Calculated properties

[r²SCAN] La2Sb (I4/mmm, tetragonal), (100) surface plane, film 4.6 angstroms in thickness: work function = 2.73 eV
[r2SCAN+rVV10] CdNiF4 (Cmmm), (100) surface, 10.4 Å film: largest local magnetic moment (spin contribution) = 1.763 μB
[r²SCAN] NaYTl2Cl6 (R-3, rhombohedral), (11-20) surface plane, film 7.5 angstroms in thickness: γ_surf = 0.28 J m⁻²
[PET-OMAD-S (machine-learned potential)] Ti2AlC (R-3m), neutral Al-on-Ti antisite, 28-atom cell, from the pure elements: ΔE_f = 1.66 eV